Simulation summary

Within transition-state theory on r²SCAN+rVV10, the ligand transfer O* + CF4 → O-CF3* + F*, which hands F to a top Al atom (originally bonded to 3 O) on bare amorphous Al2O3 (1.11 nm² cell) (remark: not checked against measurements; one patch of a glass that a learned potential made) is found to have a base-10 logarithm of the forward rate per unoccupied site in s⁻¹, from the gas at 1 Torr, 150 °C of -12.1, a base-10 logarithm of the forward rate per unoccupied site in s⁻¹, from the gas at 1 Torr, 250 °C of -9.3, a base-10 logarithm of the forward rate per unoccupied site in s⁻¹, from the gas at 1 Torr, 350 °C of -7.4, a log10 k (k in s⁻¹) at 150 °C, starting from the adsorbed state of -5.1, a log10 k (k in s⁻¹) at 250 °C, starting from the adsorbed state of -1.8 and a log10 k (k in s⁻¹) at 350 °C, starting from the adsorbed state of 0.4.

The etch step (*N)3Si(NH2) + HCl(g) → (*N)3SiCl + NH3(g) (HCl replacing NH2) on β-Si<sub>3</sub>N<sub>4</sub>(10-10) slab capped with 4.5 NH<sub>2</sub>/nm² and 4.5 NH/nm² (1.32 nm² surface cell) was studied in transition-state theory on HSE06-D3(BJ)//r²SCAN+rVV10 (remark: r2SCAN+rVV10 missed its lab check on barriers; a higher saddle may lie on the way; a lower path may exist; the saddle covers only a later part of the step), where its log10 of the forward rate per vacant site (s⁻¹) from the gas at a reactant partial pressure of 1 Torr and 600 °C equals 1.8.

The reaction O-Zr(NEtMe)3* + H2 → O-ZrH(NEtMe)2* + HNEtMe (co-reactant's ligand exchange; following O-H* + Zr(NEtMe)4 → O-Zr(NEtMe)3* + HNEtMe; the grafted Zr is bonded to one O and one OH of the surface) on α-cristobalite SiO<sub>2</sub>(101) with a single-silanol density of 4.9 nm⁻² (1.63 nm² supercell) was studied in transition-state theory on HSE06-D3(BJ)//r²SCAN+rVV10 (remark: r2SCAN+rVV10 missed its lab check on barriers; a barrierless path may exist; the products lie above the transition state), where its log10 of the gas-surface reaction rate per available site (s⁻¹) at a reactant partial pressure of 1 Torr and 100 °C equals -9.2, its log10 of the gas-surface reaction rate per available site (s⁻¹) at a reactant partial pressure of 1 Torr and 200 °C equals -6.4, its log10 of the gas-surface reaction rate per available site (s⁻¹) at a reactant partial pressure of 1 Torr and 300 °C equals -4.6 and its log10 of the gas-surface reaction rate per available site (s⁻¹) at a reactant partial pressure of 1 Torr and 400 °C equals -3.4.

Within transition-state theory on HSE06-D3(BJ)//r²SCAN+rVV10, the reaction C2H2(g) → C2H2* (addition to dangling bonds; one C atom bonds to each site) at two top atoms that face each other across a trough (bare Si and bare Si) on otherwise H-covered Si(110) (1.25 nm² cell) (remark: r2SCAN+rVV10 missed its lab check on barriers) is found to have a log10 of the rate in s⁻¹ per unoccupied site for gas-phase reactant at 1 Torr crossing the barrier at 600 °C of 4.8, a log10 of the rate in s⁻¹ per unoccupied site for gas-phase reactant at 1 Torr crossing the barrier at 800 °C of 4.8 and a log10 k (s⁻¹) for barrier crossing from the adsorbed state, 400 °C of 11.5.